First-principles data

adsorbate-free Mo(110), surface Mo atom (bonded to 10 Mo, and to Co of the adsorbate; level with the adsorbate-free surface's top heavy atom; one of 4 alike) beside the adsorbed product of the step CoCp2 → Co(C5H5)* + C5H5*, adsorbate coverage of 0.89 per nm² by r2SCAN+rVV10 (remark: the product may have lower forms) => smallest bond length d(Mo–Mo) 2.65 Å, length of the longest molybdenum–molybdenum bond 3.18 Å, surface–adsorbate Mo–Co bond length 2.82 Å